Computed values

## gas-phase abstraction Rh(EtCp)(cod) + CH3 → Rh(cyclo[CH2CH2CHCHCH2CHCHCH])(EtCp) + CH4, cod: 1,5-cyclooctadiene
transition-state theory with Eckart tunneling on r2SCAN-D4//ωB97X-D3(BJ) results
remark: not checked against measurements
log₁₀ of the second-order rate constant (cm³ molecule⁻¹ s⁻¹) in the infinite-pressure limit at 100 °C: -15.1
log₁₀ of the second-order rate constant (cm³ molecule⁻¹ s⁻¹) in the infinite-pressure limit at 200 °C: -14.8
log₁₀ of the second-order rate constant (cm³ molecule⁻¹ s⁻¹) in the infinite-pressure limit at 300 °C: -14.5
log₁₀ of the second-order rate constant (cm³ molecule⁻¹ s⁻¹) in the infinite-pressure limit at 400 °C: -14.3

## gas-phase ligand exchange Hf(N(CH3)2)3Cp + Si2H6 → HfH(N(CH3)2)2Cp + CH3N(CH3)SiH2SiH3
transition-state theory with Eckart tunneling on r2SCAN-D4//ωB97X-D3(BJ) results
remark: not checked against measurements
log₁₀ of the second-order rate constant (cm³ molecule⁻¹ s⁻¹) in the infinite-pressure limit at 100 °C: -21.4
log₁₀ of the second-order rate constant (cm³ molecule⁻¹ s⁻¹) in the infinite-pressure limit at 200 °C: -20.2
log₁₀ of the second-order rate constant (cm³ molecule⁻¹ s⁻¹) in the infinite-pressure limit at 300 °C: -19.5
log₁₀ of the second-order rate constant (cm³ molecule⁻¹ s⁻¹) in the infinite-pressure limit at 400 °C: -18.9

## vapor-phase oxidative addition (OA) step Pt(CH3)2(CO)2 + HI → PtH(CH3)2I(CO)2
transition-state theory with Eckart tunneling on PW6B95-D3(BJ)//ωB97X-D3(BJ) results
remark: the same calculation in ωB97M-V missed its lab check on rates; may be far slower at low pressure
log₁₀ of the second-order rate constant (cm³ molecule⁻¹ s⁻¹) in the infinite-pressure limit at 100 °C: -24.6
log₁₀ of the second-order rate constant (cm³ molecule⁻¹ s⁻¹) in the infinite-pressure limit at 200 °C: -22.2
log₁₀ of the second-order rate constant (cm³ molecule⁻¹ s⁻¹) in the infinite-pressure limit at 300 °C: -20.7
log₁₀ of the second-order rate constant (cm³ molecule⁻¹ s⁻¹) in the infinite-pressure limit at 400 °C: -19.6

## metathesis reaction SnCl2 + SiH(CH3)3 → SnHCl + SiCl(CH3)3 in the gas phase
transition-state theory with Eckart tunneling on PBE0-D3(BJ)//ωB97X-D3(BJ) results
remark: not checked against measurements
log₁₀ of the second-order rate constant (cm³ molecule⁻¹ s⁻¹) in the infinite-pressure limit at 100 °C: -22.4
log₁₀ of the second-order rate constant (cm³ molecule⁻¹ s⁻¹) in the infinite-pressure limit at 200 °C: -20.8
log₁₀ of the second-order rate constant (cm³ molecule⁻¹ s⁻¹) in the infinite-pressure limit at 300 °C: -19.7
log₁₀ of the second-order rate constant (cm³ molecule⁻¹ s⁻¹) in the infinite-pressure limit at 400 °C: -19.0

## metathesis reaction TiH(CH3)Cl2 + SiH4 → TiH2(CH3)Cl + SiH3Cl in the gas phase
transition-state theory with Eckart tunneling on PBE0-D3(BJ)//ωB97X-D3(BJ) results
remark: not checked against measurements
log₁₀ of the second-order rate constant (cm³ molecule⁻¹ s⁻¹) in the infinite-pressure limit at 100 °C: -27.1
log₁₀ of the second-order rate constant (cm³ molecule⁻¹ s⁻¹) in the infinite-pressure limit at 200 °C: -24.2
log₁₀ of the second-order rate constant (cm³ molecule⁻¹ s⁻¹) in the infinite-pressure limit at 300 °C: -22.3
log₁₀ of the second-order rate constant (cm³ molecule⁻¹ s⁻¹) in the infinite-pressure limit at 400 °C: -20.9

## metathesis reaction WBr5 + SiCl4 → WBr4Cl + SiBrCl3 in the gas phase
transition-state theory with Eckart tunneling on ωB97M-V//ωB97X-D3(BJ) results
remark: not checked against measurements; strong spin-orbit coupling is left out
log₁₀ of the second-order rate constant (cm³ molecule⁻¹ s⁻¹) in the infinite-pressure limit at 100 °C: -28.9
log₁₀ of the second-order rate constant (cm³ molecule⁻¹ s⁻¹) in the infinite-pressure limit at 200 °C: -26.1
log₁₀ of the second-order rate constant (cm³ molecule⁻¹ s⁻¹) in the infinite-pressure limit at 300 °C: -24.3
log₁₀ of the second-order rate constant (cm³ molecule⁻¹ s⁻¹) in the infinite-pressure limit at 400 °C: -23.0

## gas-phase ligand exchange Ni(Me-amd)2 + SiH2Cl2 → Ni(Me-amd)Cl + SiH2ClN(C(CH3)(NCH3))(CH3), Me-amd: N,N'-dimethylacetamidinate
transition-state theory with Eckart tunneling on PW6B95-D3(BJ)//ωB97X-D3(BJ) results
remark: not checked against measurements; spin-contaminated; part of the path wasn't followed, so the barrier may be higher; needs a change of spin, so may be far slower; overstated, as the saddle lies below the reactants
log10 of the HPL rate coefficient (cm³ molecule⁻¹ s⁻¹) on the singlet PES at 100 °C: -12.4
log10 of the HPL rate coefficient (cm³ molecule⁻¹ s⁻¹) on the singlet PES at 200 °C: -13.1
log10 of the HPL rate coefficient (cm³ molecule⁻¹ s⁻¹) on the singlet PES at 300 °C: -13.4
log10 of the HPL rate coefficient (cm³ molecule⁻¹ s⁻¹) on the singlet PES at 400 °C: -13.6